We ran one-shot HSE06 on r2SCAN+rVV10 orbitals and geometries on a freestanding (010)-oriented Hf0.5Zr0.5O2 thin film 6 cation layers thick, cut from the ferroelectric orthorhombic Pca2_1 phase (polar axis c, Hf and Zr in alternate planes, 2×1 cell, bare, doped with 1 Ge for Hf per 53 Å² cell, dopants in the outermost cation layer) (remark: not checked against measurements) and found that its solution energy (rutile GeO2 consumed, monoclinic HfO2 formed) is -0.399 eV per Ge.